1. hydrogen-passivated silicon (110) surface outside the reaction site, reaction SiCl4(g) → SiCl3* + Cl* (dissociative adsorption) at two bonded surface atoms (bare Si and bare Si), 1.25 nm² slab cell: transition-state theory on HSE06-D3(BJ)//r2SCAN+rVV10 with a ωB97M-V cluster correction (remark: r2SCAN+rVV10 missed its lab check on barriers) log10 of the rate constant of crossing the barrier in s⁻¹ (from the adsorbed state, 800 °C) 9.8, log10 of the rate constant of crossing the barrier in s⁻¹ (from the adsorbed state, 1000 °C) 10.1